First-principles data

Within r2SCAN, interstitial Cu atom at the Cd-core interstitial Frank partial in cadmium telluride (CdTe) [F$\bar{4}$3m] (Burgers vector 1/3⟨111⟩, line along ⟨110⟩, fault plane (111), lowest core structure found, one defect per 18.5 Å of line) is found to have a shortest interatomic distance from Cu in the bulk crystal (charge state +1) of 2.64 Å and a Lowdin charge of Cu, bulk defect in charge state +1 of 0.50 e.
Interstitial Cu atom at a perfect basal ⟨a⟩ screw dislocation in gallium nitride (GaN) [P6$_{3}$mc] (Burgers vector 1/3⟨11-20⟩, line along ⟨11-20⟩, core structure: shuffle set, in the middle of a six-membered ring, one defect per 12.7 Å of line) was studied in r2SCAN, where its shortest interatomic distance from Cu in the bulk crystal (charge state +1) equals 1.99 Å and its Lowdin charge of Cu, bulk defect in charge state +1 equals 0.98 e.
Cu interstitial at the Ga-core 30° Shockley partial dislocation in gallium antimonide (GaSb) [F$\bar{4}$3m] (Burgers vector 1/6⟨112⟩, line along ⟨110⟩, glide plane (111), core structure: glide set, with its core atoms paired along the line, one defect per 17.3 Å of line) was studied in r2SCAN, where its shortest interatomic distance from Cu in the bulk crystal (charge state +1) equals 2.59 Å and its Lowdin charge of Cu, bulk defect in charge state +1 equals 0.77 e.
Within r2SCAN, interstitial Cu at the core of the pure-edge Lomer dislocation with In core atoms in indium phosphide (InP) [F$\bar{4}$3m] (Burgers vector 1/2⟨110⟩, line along ⟨110⟩, glide plane (001), core structure: 5/7 ring, one defect per 16.7 Å of line) (remark: the crystal between the cell's cores is strongly sheared) is found to have a shortest interatomic distance from Cu in the bulk crystal (charge state +1) of 2.38 Å and a Lowdin charge of Cu, bulk defect in charge state +1 of 0.81 e.